Simulation summary

[PET-MAD-S 1.6 (machine-learned potential)] NaYPo2 in R-3m: lowest optical phonon at the zone centre (negative if imaginary) = 69.89 cm⁻¹